{"formula": "lead uranium selenide (Pb₂U₃Se₈)", "sg": "C2/m", "xc": "r2SCAN+rVV10", "net spin moment [μB/atom]": 0.46}
{"formula": "Pd3AgTe", "sg": "P21/m", "xc": "DFT (r2SCAN)", "average interband contribution to Im(ε) in the 800–2500 nm range": 32}
{"formula": "NiPd₂ intermetallic", "sg": "I4/mmm", "xc": "DFT (r2SCAN)", "G-modulus [GPa]": 72.0, "elastic modulus (E) [GPa]": 192, "Poisson's ratio ν": 0.33, "theoretical density [g cm⁻³]": 11, "hydrostatic bulk modulus [GPa]": 188, "elastic anisotropy index Aᵁ": 0.97}
{"formula": "Hf₂IrPt intermetallic", "sg": "Cmcm", "xc": "DFT (r2SCAN)", "worst-axis ρ_0λ [×10⁻¹⁶ Ω m²]": 57.3}
{"formula": "Nb₁₂PtZn₃ intermetallic", "sg": "Pmmm", "xc": "DFT (r2SCAN)", "free-carrier plasma frequency [eV]": 3.16, "Fermi velocity v_F (rms) [×10⁵ m/s]": 2.67, "product of electrical resistivity ρ and carrier mean free path λ [×10⁻¹⁶ Ω m²]": 14.7, "smallest principal plasma frequency [eV]": 2.55, "ω_p,max [eV]": 3.65, "resistivity × MFP along the best axis [×10⁻¹⁶ Ω m²]": 11.2}
{"formula": "magnesium vanadium gallium carbide (MgV₄GaC₂)", "sg": "P6̄m2", "xc": "DFT (r2SCAN)", "C 2p electron count per atom (filled states)": 3.3, "mean energy of the filled carbon 2p states measured from the Fermi level [eV]": -4.57}
{"formula": "Ag1 As1 O4", "sg": "C2/c", "xc": "DFT (r2SCAN)", "electron DOS mass m_de [mₑ]": 5.8, "effective density of states for electrons at T = 300 K [cm⁻³]": 3.5e+20, "CB1–CB2 separation [eV]": 0.06, "valence-band hole effective mass [mₑ]": 3.9, "valence band DOS mass [mₑ]": 5.5, "effective density of states at the valence band edge at 300 K [cm⁻³]": 3.3e+20}
{"formula": "Yb₂Au intermetallic", "sg": "Pnma", "xc": "DFT (r2SCAN)", "closest Yb–Au contact distance [angstrom]": 2.96}
{"formula": "yttrium silver gold sulfide (Y₂AgAuS₄)", "sg": "P6̄m2", "xc": "r2SCAN+rVV10", "splitting of the top two valence bands [eV]": 0.00}
{"formula": "La₃Fe₂Ru₄ intermetallic", "sg": "P1̄", "xc": "DFT (r2SCAN)", "volume per atom [Å³/atom]": 18.6}
{"formula": "double perovskite Cs₂AgAsBr₆", "xc": "r2SCAN+rVV10", "splitting of the top two valence bands [eV]": 0.77}
{"formula": "NiPt₂Ag intermetallic", "sg": "R3m", "xc": "DFT (r2SCAN)", "N(E_F) with SOC [per eV per atom]": 0.71}
{"formula": "C₂₄H₃₂O₅", "sg": "P1", "xc": "r2SCAN+rVV10", "effective mass of holes at 12° to the bc-plane normal [mₑ]": 11, "m*_h (8° off [011]) [mₑ]": 35}
{"formula": "Br4 I2 Pa1 Tl2", "sg": "C2/m", "xc": "r2SCAN+rVV10", "modulus of the Pa atomic spin moment with SO coupling [Bohr magnetons]": 0.89, "total m_s (with SOC) [μB per formula unit]": 0.94}
{"formula": "hafnium iron boride (Hf₃FeB₇)", "sg": "Cmcm", "xc": "DFT (r2SCAN)", "Hf 5d electron count per atom (filled states)": 3.0, "mean energy of the filled hafnium 5d states measured from the Fermi level [eV]": -3.92, "Fe 3d electron count per atom (filled states)": 6.8, "mean energy of the filled iron 3d states measured from the Fermi level [eV]": -2.67, "B 2p electron count per atom (filled states)": 2.5, "mean energy of the filled boron 2p states measured from the Fermi level [eV]": -5.30}
{"formula": "A15 Nb₃Te", "xc": "DFT (r2SCAN)", "σ_abs/V for a small spherical nanoparticle in water at λ = 400–700 nm [μm²/μm³]": 8.7, "σ_abs/V for a small spherical nanoparticle in water at λ = 700–1350 nm [μm²/μm³]": 3.0}